## SiH2Cl adsorbate on Si-terminated Mo3Si(110) bearing 17.7 F atoms nm⁻², lateral cell area: 1.35 nm²
rev-vdW-DF2 results
remark: this method missed its lab check on clean surfaces; the surface itself rearranges
formation energy (against SiH4(g), HCl(g) and H2(g)): 0.63 eV
change in adsorption energy from the clean surface (positive if weaker): 2.61 eV

## interstitial H near the interface of HfO2/SiO2 on Si(001), 1.3 Å into the amorphous HfO2 from interface 3, the second interface of SiO2 with HfO2, bonded to 1 O at charge +1, bonded to 2 Hf at charge -1, Fermi level at the VBM of Si, against H2 molecules
DFT (r2SCAN) results
remark: one site in one model; includes a wider rearrangement of the stack; not converged with the cell's size; not checked against measurements
formation energy (charge -1): 0.27 eV

## HCO adsorbed on (CH3)3CN-precovered Mo(321) with 3.0 (CH3)3CN per nm², lateral cell area: 1.67 nm²
optB88-vdW//rev-vdW-DF2 results
remark: the same calculation in rev-vdW-DF2 missed its lab check on clean surfaces; the layer has a lower arrangement that the search missed; the search may have missed a lower arrangement of the layer
formation energy (against CH4(g), H2O(g) and H2(g)): 0.35 eV

## one N atom replacing one O atom in amorphous Ga-Zn oxide (Ga:Zn atomic ratio 1:1), on a threefold O site with Ga neighbors at 1.85, 1.86 and 1.87 Å in the pristine host, Fermi energy at the conduction band edge, with respect to ½N2 and ½O2
HISS results
remark: a learned potential made the glass; not checked against measurements, and a related check on crystals missed; a single hole may be bound too weakly; one site in one model
formation energy (charge 0): 4.87 eV

## Ni(Me-amd) adsorbed on Si-terminated NiSi2(111) precovered with 5.2 Cl per nm², 1.15 nm² cell, Me-amd: N,N'-dimethylacetamidinate
r²SCAN+rVV10//rev-vdW-DF2 results
remark: the same calculation in rev-vdW-DF2 missed its lab check on clean surfaces
formation energy (against Ni(s), CH4(g), NH3(g) and H2(g)): 2.70 eV
change in adsorption energy from the clean surface (positive if weaker): -0.10 eV

## Zr(CH3CH(CH2)CH3)Br3 adsorbed on Al-terminated D023-ZrAl3(110)
RPBE//rev-vdW-DF2 results
remark: the same calculation in rev-vdW-DF2 missed its lab check
formation energy (against Zr(s), HBr(g), CH4(g) and H2(g)): -1.77 eV

## vacant Al site near the interface of SiO2 on both polar faces of Al0.25Ga0.75N, 5.9 Å into the Al0.25Ga0.75N from interface 1, the metal face, (0001), of Al0.25Ga0.75N against SiO2, at a site bonded to 4 N, Fermi level at the VBM of Al0.25Ga0.75N, against fcc Al
HISS results
remark: one site in one model; the defect moves or rebonds away from this site; includes a wider rearrangement of the stack; not converged with the cell's size; an unsure charge correction; a hybrid's energy for a metal is a doubtful reference; not checked against measurements
formation energy (charge +4): 5.31 eV

## interstitial C near the interface of SiO2 on the polar faces of 4H-SiC (model 3), 4.9 Å into the amorphous SiO2 from interface 1, the Si face, (0001), of 4H-SiC against SiO2, bonded to 1 O + 1 Si at charge +2, bonded to 1 O + 2 Si at charge -1, Fermi level at the VBM of 4H-SiC, against graphite
HISS results
remark: one site in one model; includes a wider rearrangement of the stack; the defect moves or rebonds away from this site; not converged with the cell's size; its depth differs with its charge; not checked against measurements
formation energy (charge +2): 3.85 eV

## NH2N on the (100) surface of rhodium
optB88-vdW//rev-vdW-DF2 results
remark: the same calculation in rev-vdW-DF2 missed its lab check
formation energy (against NH3(g) and H2(g)): 0.88 eV

## atomic H adsorbed on Si-terminated TaSi2(10-12) precovered with 5.9 Si per nm², 1.53 nm² cell
rev-vdW-DF2 results
remark: this method missed its lab check on clean surfaces; the search may have missed a lower arrangement of the layer
formation energy (against H2(g)): -0.32 eV
change in adsorption energy from the clean surface (positive if weaker): 0.03 eV

## CH3CHOH_ad on the iridium (111) facet already bearing Cp ligands at a surface density of 1.9 nm⁻², lateral cell area: 1.61 nm²
RPBE//rev-vdW-DF2 results
remark: the same calculation in rev-vdW-DF2 missed its lab check on clean surfaces; the layer has a lower arrangement that the search missed
formation energy (against CH4(g), H2O(g) and H2(g)): 2.63 eV

## near-interface oxygen interstitial in a-HfO2/ML-MoS2, 0.1 Å into the monolayer MoS2 from interface 1, bonded to 1 S at charge 0, bonded to 1 H + 1 Hf at charge -2, Fermi level at the VBM of monolayer MoS2, against O2 molecules
HSE06+D3(BJ) results
remark: one site in one model; the defect moves or rebonds away from this site; not checked against measurements
formation energy (charge -2): 2.39 eV

## Ga-site vacancy near the interface of Al2O3 on GaAs(001) terminated by Ga, 0.8 Å into the GaAs from interface 1, the upper cation-terminated (001) face of GaAs against Al2O3, at a site bonded to 2 As + 2 O, Fermi level at the VBM of GaAs, against α-Ga
hybrid DFT (HSE06) results
remark: one site in one model; a hybrid's energy for a metal is a doubtful reference; not checked against measurements
formation energy (charge 0): 3.64 eV
formation energy (charge -1): 3.55 eV
formation energy (charge -2): 4.78 eV
formation energy (charge -3): 6.06 eV

## AlH(CH3) adsorbate on Al-terminated Al3Ti(110) bearing 10.0 Cl atoms nm⁻², lateral cell area: 1.4 nm²
r²SCAN+rVV10//rev-vdW-DF2 results
remark: the same calculation in rev-vdW-DF2 missed its lab check on clean surfaces; the surface itself rearranges; the layer rearranges into a lower form than its reference; an adsorbed state may be short-lived; may include a further rebuilding of the surface
formation energy (against Al(s) and CH4(g)): 0.30 eV

## CC(O)CHC(O)O adsorbed on Pt(111)
rev-vdW-DF2 results
remark: this method missed its lab check
formation energy (against CH4(g), H2O(g) and H2(g)): 6.95 eV

## Hf(HN(CH3)2)(N(CH3)2)(NH2) adsorbed on Hf/N-terminated HfN(100)
r²SCAN+rVV10//rev-vdW-DF2 results
remark: the same calculation in rev-vdW-DF2 missed its lab check
formation energy (against Hf(s), CH4(g), NH3(g) and H2(g)): 0.19 eV